Simulation summary

crystal; space group; system; functional; remark; result; experimental value
epsilon-W2C; -; (11-20) slab, 7.8 Å thick layer; DFT (r2SCAN); -; work function 3.92 eV; W2C (phase not stated): work function 4.58 eV (Richardson constant 190 A/cm2K2)
VAgAl2; P4/mmm; (110) surface, 9.7 Å film; DFT (PBEsol); -; density of states within about 0.2 eV of the Fermi level 0.432 states/eV per atom; -
Cu4Al2InGaO8; C2/m, no. 12; -; SOGGA; -; mean electron effective mass 0.56 electron masses; -
CaGa4; I4/mmm, no. 139; Sr_Ca defect, 1 out of 9; r²SCAN+SOC; -; density of states within about 0.4 eV of the Fermi level 0.222 states/eV per atom; -
CrAs2; Cmc21; -; PBEsol+DMFT; -; "largest lasting moment of a d shell in the paramagnet 0.474 μB; largest instantaneous moment of a d shell 2.029 μB; mass enhancement of the quasiparticles 1.540"; -
TiPdZnAl; F-43m, no. 216; (110) slab, 10.9 Å thick layer; r²SCAN+SOC; -; density of states within about 0.2 eV of the Fermi level 0.356 states/eV per atom; -
MgWPt2; P4/mmm, no. 123; Ag_Mg defect, 1 out of 8; hybrid DFT (HSE06); -; density of states within about 0.4 eV of the Fermi level 0.380 states/eV per atom; -
MgRh3In2; P4/mmm, no. 123; (110) slab, 4.5 Å thick layer; DFT (r2SCAN); -; surface energy 1.52 J/m²; -
SrSbAsO6; P312, no. 149; -; MACE-MPA-0 (machine-learned potential); -; "elastic constant C44 38.22 GPa; Poisson's ratio (Hill average) 0.285; longitudinal speed of sound in a polycrystal 5.809 km/s; transverse speed of sound in a polycrystal 3.184 km/s; elastic Debye temperature 438.9 K"; -
SnTe3; P4/nmm, no. 129; (001) slab, 12.9 Å thick layer; DFT (r2SCAN); doubtful; density of states within about 0.2 eV of the Fermi level 0.466 states/eV per atom; -
SnGe3O6; R3, no. 146; -; rev-vdW-DF2; -; mean electron effective mass 1.28 electron masses; -
Hf5S5Se3Te2; Cm, no. 8; -; HSE06+D3; -; mean spacing of the layers 6.332 Å; -
Mg4Zn3O7; R3m, no. 160; Ag_Mg defect (site 3 of 4), doped with 25% silver; DFT (LDA); doubtful: the moment doesn't fit the electron count, so bands are partly filled on this k-mesh; "net spin moment of the cell 0.592 μB; largest spin moment on one atom 0.205 μB"; -
SrPbCa2Zn2S6; Amm2, no. 38; -; hybrid DFT (HSE06); -; calculated band gap 3.22 eV; -
La4GeAsS2; P2/m; neutral As vacancy, 32-atom cell; hybrid DFT (HSE06); -; density of states within about 0.4 eV of the Fermi level 0.295 states/eV per atom; -
Pd4AuIn3; P4/mmm, no. 123; Au_Pd^{0} defect, 32-atom host supercell; r²SCAN+SOC; -; density of states within about 0.4 eV of the Fermi level 0.342 states/eV per atom; -
BaTiO3; C222_1, no. 20; Rb_Ba defect (site 2 of 2), 1 out of 6; DFT (PBEsol); -; substitution energy 4.73 eV; -
MgRh2ZnGa2; P-3m1, no. 164; -; HLE17; -; density of states within about 0.4 eV of the Fermi level 0.412 states/eV per atom; -
Ti2W; P2_1/m, no. 11; (010) slab, 6.7 Å thick layer; EAM (force field); -; surface energy 1.69 J/m²; -
Cu3AsSe4; I-42m; V substituting for Cu (site 2 of 2), 16.7% V; r²SCAN+SOC; doubtful: the average over energy may be far from the value at the Fermi level itself, and can even change the other way; density of states within about 0.4 eV of the Fermi level 0.324 states/eV per atom; -
Pd3PtGe2; C2/c, no. 15; (001) slab, 7.6 Å thick layer; DFT (PBEsol); -; work function 4.71 eV; -
Au5Cu3; P4/mmm, no. 123; (110) slab, 10.0 Å thick layer; v2-sregTM; -; work function 4.89 eV; -
YIr2GaSi; P4/nmm, no. 129; Sc_Y defect, 1 out of 8; vdW-DF; doubtful: it includes the strain energy of another functional's geometry; substitution energy 0.47 eV; -
PdAu8; I4/mmm; -; hybrid DFT (HSE06); -; calculated band gap 0.00 eV; -
Fe12AlGa3; Imm2, no. 44; -; DFT (PBEsol); -; volume 11.6 Å³ per atom; -
V7Ru; I4/mmm, no. 139; (100) slab, 4.2 Å thick layer; HSE12; -; work function 4.72 eV; -
CrFe2Al; P4/mmm, no. 123; -; r²SCAN-L; -; net magnetic moment 0.27 μB per atom; CrFe2Al (L21, Fm-3m): saturation moment per atom 0.417 μB (4.2 K)
AgInS2; Pmn2_1, no. 31; (100) slab, 10.3 Å thick layer; BEEF-vdW; doubtful: it includes the strain energy of another functional's geometry; surface energy 0.29 J/m²; -
Cu2ZnSiS3Se; Cm, no. 8; (010) slab, 11.1 Å thick layer; hybrid DFT (HSE06); -; calculated band gap 2.72 eV; -
La2C2N4O; C2/c, no. 15; Br_O defect, 1 out of 6; DFT (PBEsol); doubtful: the cell isn't fully relaxed; "net spin moment of the cell 1 μB; largest spin moment on one atom 0.090 μB"; -
LaAu2GaSi; P4/nmm, no. 129; (100) slab, 4.3 Å thick layer; BLYP; -; calculated band gap 0.00 eV; -
Ba2Ag2AsSb; Amm2; -; DFT (r2SCAN); -; volume 29.9 Å³ per atom; -